DFT results

Formula, Space group, System, Functional, Substitution energy [eV]
α-SnO, No. 129, "Lu_Sn, 1 out of 16", HSE06+D3(BJ), -3.34